When the band of the symmetric C-H stretch of CH3 bonded to Hf (one mode per cell) at the reacting site after the step O-H* + HfCp2Me2 → O-Hf(C5H5)2Me* + CH4 on α-cristobalite SiO2(101) surface with 4.9 single silanol groups per nm² (in-plane cell area of 1.6 nm²) is calculated with PBEsol (remark: such values missed their lab check in r2SCAN+rVV10; the product may have lower forms), the harmonic frequency is 2909 cm-1.